Calculated properties

When WZrGe [P-62m, hexagonal] (in the TiWGe lattice) is calculated with HSE, the density of states within about 0.2 eV of the Fermi energy is 0.664 states/eV per atom.